Simulation summary

Al1 Ta1 [P6̄m2] by LDA -> theoretical band gap 0.00 eV [expt.: Al1 Ta1 (phase not stated): band gap 0 eV (metallic, no gap)]
C1 Li1 [Immm], (001) biaxial strain, ε = -2.4% by GLLB-SC -> theoretical band gap 5.44 eV
B8 Fe1 Mn1 [P2/m], +2.25% shear deformation between [100] and [010] by r2SCAN -> theoretical band gap 0.00 eV
In4 S3 Se1 [P3̄m1], 17% unlike-species pairs, P3̄m1 ordering by HSE06@PBE -> theoretical band gap 1.38 eV
beta-NaFeO2-type MgSiN₂, +2% strain applied along the [100] axis by PBEsol -> theoretical band gap 3.94 eV [expt.: unstrained MgSiN2 (Pna21): band gap 5.6 eV (X-ray emission and absorption)]
Rh1 Ru1 [P2/m] by rev-vdW-DF2 -> theoretical band gap 0.00 eV
Ga4 Na9 [Cmcm], (001) biaxial strain, ε = +2% by PBEsol -> theoretical band gap 0.00 eV
Ge2 Mg1 O4 Zn1 [Cm] by PBEsol -> theoretical band gap 1.16 eV
orthorhombic SiS2 [Ibam], -2.25% uniaxial strain along [010], other dimensions held by PBE+D3 -> theoretical band gap 2.47 eV
Bi1 Li2 O6 V1 [R3], same cell size and shape as Li₂NbBiO₆ by HSE06 -> theoretical band gap 2.40 eV
Mo1 Se4 Te4 W3 [P3m1] by rSCAN -> theoretical band gap 0.24 eV
ZrSSe [P3m1] by HSE06@PBE -> theoretical band gap 1.28 eV [expt.: ZrSSe (P-3m1): band gap 1.46 eV (single crystal, n-type, approximate)]